{"compound": "Ge", "system": "In–vacancy complex (In_Ge–V_Ge), most stable geometry for each charge state", "method": "HSE", "relaxation volume (charge 0) [Å³]": -16.3, "slope of the formation energy with tensile biaxial strain in the (001) plane (charge 0, minimum over orientations) [meV/%]": 78, "slope of the formation energy with tensile biaxial strain in the (001) plane (charge 0, maximum over orientations) [meV/%]": 105, "slope of the formation energy with tensile strain under uniaxial stress along [110] (charge 0, minimum over orientations) [meV/%]": -25, "slope of the formation energy with tensile strain under uniaxial stress along [110] (charge 0, maximum over orientations) [meV/%]": 102}